Calculated properties

Ga4Pd2CaSrSi2 (space group C2); GGA-PBEsol; density of states within about 0.4 eV of the Fermi energy: 0.324 states/eV per atom; Hill-averaged shear modulus GH: 37.64 GPa; Hill Young's modulus EH: 98.49 GPa; maximum phonon frequency at Γ (simulation cell): 342.8 cm-1; energy relative to the composition-weighted average of CaPdGa2Si and SrPdGa2Si in their Imm2 forms: 3.209 meV/atom; VRH Poisson's ratio: 0.308
Cu6BaAs2 (space group P4/mmm); GGA-PBEsol; density of states within about 0.4 eV of the Fermi energy: 0.302 states/eV per atom
Zn2Hg2Se3Te (space group P-4m2), Se_i×, 32-atom host supercell; GGA-PBEsol (remark: doubtful: the cell, or its vacuum, may be too small for this result); computed HOMO-LUMO gap: 0.000 eV
(110)-oriented RuTa5 surface (space group C2/m), 9.2 Å thick film; r²SCAN; surface energy per unit area: 3.03 J m⁻²
TlAuSb (space group Pna21), Ag_Tl (site 2 of 2), 1/8 substitution; AM05; density of states within about 0.4 eV of the Fermi energy: 0.332 states/eV per atom
AuLa2 (space group Pnma); HSE06 (remark: doubtful: it includes the strain energy of another functional's geometry); formation energy per atom: -0.60 eV atom⁻¹
Al2SrS2Se2 (space group Cccm); PET-OMAD-S+D3(BJ) (machine-learned potential); incompressibility: 40 GPa
Ta2Ti3ZrGe4 (space group Amm2); optB88-vdW; formation energy per atom: -0.51 eV atom⁻¹
Al2Ir3Ta (space group P4/mmm), In_Al, 1/8 substitution; r²SCAN; energy of substitution: 2.59 eV
NiScLiSi (space group F-43m), Li_Si×, 32-atom host supercell; BLYP; computed widest band gap in the vicinity of the Fermi level: 0.454 eV; computed HOMO-LUMO gap: 0.000 eV
Ru2Mo2CN (space group Pm), N_Ru× (next to 2 C and 1 N), supercell size: 36 atoms, reference: pure elements; MACE-MPA-0 (machine-learned potential); E_f: 0.93 eV
Cd8S4SeTe3 (space group P1), v_S× (site 1 of 4), supercell size: 32 atoms, reference: pure elements; HSE06 (remark: doubtful: it includes the strain energy of another functional's geometry); E_f: 2.78 eV